## oxygen interstitial (O_i) in the vicinity of the monolayer MoS2/a-HfO2 interface, 0.1 Å into the monolayer MoS2 from interface 1, bonded to 1 S at charge 0, bonded to 1 H + 1 Hf at charge -2
r2SCAN+rVV10 results
remark: one site in one model; a metastable level in HSE06; the defect moves or rebonds away from this site; the same calculation in HSE06 missed its lab check
transition level above valence band of monolayer MoS2 (-1/-2): 0.71 eV

## O vacancy with 2 N in place of 2 O beside it near the interface of amorphous Al2O3 on monolayer MoS2, z = 1.5 Å into amorphous Al2O3, with z = 0 at interface 1
TASK results
remark: one site in one model; a metastable level in HSE06; includes a wider rearrangement of the stack; its depth differs with its charge; the same calculation in HSE06 missed its lab check
transition level above valence band of monolayer MoS2 (+3/+2): 0.42 eV